Simulation summary

When C8H22I6N2Sn2 (space group C2/c) is calculated with r²SCAN+rVV10, the Bader volume averaged over N sites is 12.8 Å3, the Bader volume averaged over H sites is 5.8 Å3, the Bader volume averaged over Sn sites is 26.7 Å3, the Bader volume averaged over C sites is 8.3 Å3 and the Bader volume averaged over I sites is 50.0 Å3.

When intermetallic Fe2CrAl (space group Fm-3m) is calculated with r2SCAN, the Bader volume averaged over Fe sites is 15.0 Å3, the Bader volume averaged over Cr sites is 11.3 Å3 and the Bader volume averaged over Al sites is 7.0 Å3.

When MnIrPtAl (space group I-4m2) is calculated with r2SCAN, the Bader volume averaged over Mn sites is 9.6 Å3, the Bader volume averaged over Ir sites is 21.3 Å3, the Bader volume averaged over Pt sites is 20.6 Å3 and the Bader volume averaged over Al sites is 5.0 Å3.

When the strontium tin oxide Sr9Sn3O2 (space group P-3m1) is calculated with r2SCAN, the Bader volume averaged over Sr sites is 22.0 Å3, the Bader volume averaged over Sn sites is 61.2 Å3 and the Bader volume averaged over O sites is 17.0 Å3.

When intermetallic VPd6Bi (space group P4/mmm) is calculated with r2SCAN, the Bader volume averaged over V sites is 10.3 Å3, the Bader volume averaged over Pd sites is 16.4 Å3 and the Bader volume averaged over Bi sites is 18.7 Å3.

We ran r2SCAN on LaZnGa4 (space group Cmcm) and found that its Bader volume averaged over La sites is 22.4 Å3, its Bader volume averaged over Zn sites is 16.1 Å3 and its Bader volume averaged over Ga sites is 19.9 Å3.

We ran r²SCAN+rVV10 on C18H10CuN4O4 (space group P-1) and found that its Bader volume averaged over Cu sites is 10.2 Å3, its Bader volume averaged over C sites is 9.2 Å3, its Bader volume averaged over O sites is 16.2 Å3, its Bader volume averaged over N sites is 14.4 Å3 and its Bader volume averaged over H sites is 6.0 Å3.

When FeNb2O6 (space group P42/mnm) is calculated with r²SCAN+U, the Bader volume averaged over Fe sites is 9.5 Å3, the Bader volume averaged over Nb sites is 8.9 Å3 and the Bader volume averaged over O sites is 12.9 Å3.

We ran r2SCAN on the calcium indium oxide Ca9In3O2 (space group C2/m) and found that its Bader volume averaged over Ca sites is 16.3 Å3, its Bader volume averaged over In sites is 57.6 Å3 and its Bader volume averaged over O sites is 16.5 Å3.

We ran r2SCAN on Sc5Co6Al (space group Cmmm) and found that its Bader volume averaged over Sc sites is 10.4 Å3, its Bader volume averaged over Co sites is 19.2 Å3 and its Bader volume averaged over Al sites is 9.7 Å3.

When the magnesium copper silicide MgCu4Si2 (space group R-3m) is calculated with r2SCAN, the Bader volume averaged over Mg sites is 5.6 Å3, the Bader volume averaged over Cu sites is 14.3 Å3 and the Bader volume averaged over Si sites is 17.0 Å3.

We ran r2SCAN on intermetallic BaCo2Ga2 (space group Fddd) and found that its Bader volume averaged over Ba sites is 26.0 Å3, its Bader volume averaged over Co sites is 17.1 Å3 and its Bader volume averaged over Ga sites is 20.2 Å3.

We ran r2SCAN on intermetallic Ag5Au6Ga (space group Immm) and found that its Bader volume averaged over Ag sites is 15.7 Å3, its Bader volume averaged over Au sites is 19.3 Å3 and its Bader volume averaged over Ga sites is 12.8 Å3.

We ran r²SCAN+rVV10 on C8H21Cl2NOPdS2 (space group P-1) and found that its Bader volume averaged over Cl sites is 33.4 Å3.

When intermetallic TiMnAl (space group Amm2) is calculated with r2SCAN, the Bader volume averaged over Ti sites is 12.4 Å3, the Bader volume averaged over Mn sites is 18.2 Å3 and the Bader volume averaged over Al sites is 14.9 Å3.

When TlSrBr2Cl (space group Cmcm) is calculated with r²SCAN+rVV10, the Bader volume averaged over Tl sites is 31.3 Å3, the Bader volume averaged over Sr sites is 19.1 Å3, the Bader volume averaged over Br sites is 40.1 Å3 and the Bader volume averaged over Cl sites is 34.9 Å3.

We ran r2SCAN on ZrTaC (space group Pmmn) and found that its Bader volume averaged over Zr sites is 18.2 Å3, its Bader volume averaged over Ta sites is 16.0 Å3 and its Bader volume averaged over C sites is 12.6 Å3.

We ran r2SCAN on intermetallic FeRh5 (space group Cmmm) and found that its Bader volume averaged over Fe sites is 9.9 Å3 and its Bader volume averaged over Rh sites is 14.3 Å3.

We ran r2SCAN on Ag3Au13 (space group Amm2) and found that its Bader volume averaged over Ag sites is 15.3 Å3 and its Bader volume averaged over Au sites is 18.0 Å3.

When TiLuO3Cl (space group C2/m) is calculated with r2SCAN, the Bader volume averaged over Lu sites is 12.4 Å3, the Bader volume averaged over Ti sites is 7.0 Å3, the Bader volume averaged over O sites is 13.6 Å3 and the Bader volume averaged over Cl sites is 26.4 Å3.

We ran r²SCAN+rVV10 on C22H16N2O8 (space group P-1) and found that its Bader volume averaged over C sites is 9.1 Å3, its Bader volume averaged over H sites is 4.5 Å3, its Bader volume averaged over O sites is 16.7 Å3 and its Bader volume averaged over N sites is 12.9 Å3.

When the magnesium iridium germanide MgIrGe2 (space group Cmcm) is calculated with r2SCAN, the Bader volume averaged over Mg sites is 6.0 Å3, the Bader volume averaged over Ir sites is 24.6 Å3 and the Bader volume averaged over Ge sites is 18.0 Å3.

We ran r2SCAN on Zr4GeC2Sb (space group P-6m2) and found that its Bader volume averaged over Zr sites is 13.7 Å3, its Bader volume averaged over Ge sites is 25.0 Å3, its Bader volume averaged over C sites is 15.1 Å3 and its Bader volume averaged over Sb sites is 28.1 Å3.

We ran r²SCAN+rVV10 on the rubidium lithium antimonide Rb3Li3Sb2 (space group R-3m) and found that its Bader volume averaged over Rb sites is 33.6 Å3, its Bader volume averaged over Li sites is 5.1 Å3 and its Bader volume averaged over Sb sites is 84.7 Å3.

We ran r²SCAN+rVV10 on C10H9ClN2O4 (space group P21) and found that its Bader volume averaged over C sites is 8.8 Å3, its Bader volume averaged over H sites is 5.5 Å3, its Bader volume averaged over O sites is 16.2 Å3, its Bader volume averaged over N sites is 10.4 Å3 and its Bader volume averaged over Cl sites is 27.1 Å3.

When the thallium magnesium protactinium telluride Tl3Mg2PaTe6 (space group C2/m) is calculated with r²SCAN+rVV10, the Bader volume averaged over Tl sites is 31.7 Å3, the Bader volume averaged over Mg sites is 7.0 Å3, the Bader volume averaged over Pa sites is 22.1 Å3 and the Bader volume averaged over Te sites is 42.9 Å3.

We ran r2SCAN on intermetallic HfNb2Al (space group P21/m) and found that its Bader volume averaged over Hf sites is 17.8 Å3, its Bader volume averaged over Nb sites is 18.3 Å3 and its Bader volume averaged over Al sites is 20.3 Å3.

When intermetallic Ca2CuSn (space group P4/mmm) is calculated with r2SCAN, the Bader volume averaged over Ca sites is 14.9 Å3, the Bader volume averaged over Cu sites is 30.0 Å3 and the Bader volume averaged over Sn sites is 39.8 Å3.

When C7H8N2O (space group P21) is calculated with r²SCAN+rVV10, the Bader volume averaged over C sites is 10.0 Å3, the Bader volume averaged over H sites is 5.4 Å3, the Bader volume averaged over O sites is 15.8 Å3 and the Bader volume averaged over N sites is 15.6 Å3.

We ran r²SCAN+rVV10 on intermetallic YbMg2Bi2 (space group P-3m1) and found that its Bader volume averaged over Yb sites is 19.4 Å3, its Bader volume averaged over Mg sites is 8.1 Å3 and its Bader volume averaged over Bi sites is 55.3 Å3.

We ran r²SCAN+U on Sr3Fe2(SeO3)6 (space group R-3c) and found that its Bader volume averaged over Sr sites is 17.1 Å3, its Bader volume averaged over Fe sites is 7.6 Å3, its Bader volume averaged over Se sites is 16.4 Å3 and its Bader volume averaged over O sites is 15.2 Å3.

When Ge3BrCl5 (space group C2/m) is calculated with r²SCAN+rVV10, the Bader volume averaged over Ge sites is 17.3 Å3, the Bader volume averaged over Br sites is 36.1 Å3 and the Bader volume averaged over Cl sites is 31.3 Å3.